First-principles data

L12 YPt3 (space group Pm-3m) / GGA-PBEsol / cell length a 4.062 Å / theoretical density 16.71 g/cm^3 / mean nearest-neighbor separation 2.872 Å; vs observed: a = 4.075 Å (ordered Cu3Au type)
Ti4CN3 (space group Pmmm) / MACE-MPA-0 (machine-learned potential) / VRH shear modulus G 193.7 GPa / Hill-averaged Young's modulus 469.3 GPa
ordered Ta0.6Nb0.4C (space group C2/m), uniaxial strain ε = -1% along [010] / DFT-LDA / density of electronic states g(E) within roughly 0.2 eV on either side of the Fermi level 0.323 states/eV per atom / strain energy 1.908 meV/atom / σ_uniaxial (tensile > 0) -5.504 GPa
GeSb2S4, 2D slab / rev-vdW-DF2 (remark: doubtful) / E_vac − E_VBM 6.2 eV